1. Zr4GaN2S (P-6m2), Hf substituting for Zr (site 2 of 2), 1 in 16: PBEsol energy of substitution 0.12 eV
2. zircon-type LuVO4 (I41/amd), Cd substituting for V, 1 in 6: r2SCAN+D3(BJ)-ATM (remark: doubtful: it includes the strain energy of another functional's geometry) energy of substitution 12.48 eV
3. ZnAl₂O₄ spinel, Ca substituting for Zn (CaZn), substituted fraction x = 1/8: HSE06 (remark: doubtful: it includes the strain energy of another functional's geometry) energy of substitution -1.80 eV
4. ScFeAl5 (P4/mmm), Ni substituting for Fe, 1 in 4: r²SCAN energy of substitution -1.24 eV
5. orthorhombic Ag3 Al4 Sr2 Zn1 (C222), Mg substituting for Ag (MgAg) (4-fold site), substituted fraction x = 1/9: r2SCAN+SOC energy of substitution 0.37 eV
6. monoclinic Hg6 Mg1 Te7 (Cm), As substituting for Te (AsTe) (site 7 of 7), substituted fraction x = 1/21: HSE06 energy of substitution 1.27 eV
7. rhombohedral As1 Sn2 Te1 (R3m), Al substituting for As (AlAs), substituted fraction x = 1/7: r2SCAN+SOC (remark: doubtful: it includes the strain energy of another functional's geometry) energy of substitution 0.82 eV
8. tetragonal Al2 Ir1 Ni2 Rh1 Ti2 (P4̄m2), Nb substituting for Ti (NbTi), substituted fraction x = 1/8: r²SCAN energy of substitution 1.15 eV
9. tetragonal Ba2 Bi5 Ga1 (I4mm), Sb substituting for Bi (SbBi) (12-fold site), substituted fraction x = 1/20: TM (remark: doubtful: it includes the strain energy of another functional's geometry) energy of substitution -0.16 eV
10. monoclinic Co1 Na2 O4 Sn1 (P2/m), Pb substituting for Sn (PbSn), substituted fraction x = 1/4: PBEsol energy of substitution 2.43 eV
11. monoclinic Al1 As2 Ga5 P4 (Pm), Si substituting for P (SiP) (site 1 of 4), substituted fraction x = 1/8: HSE06 (remark: doubtful: it includes the strain energy of another functional's geometry) energy of substitution 2.20 eV
12. L12 Ni₃Ge, Li substituting for Ge (LiGe), substituted fraction x = 1/8: PBEsol energy of substitution 1.64 eV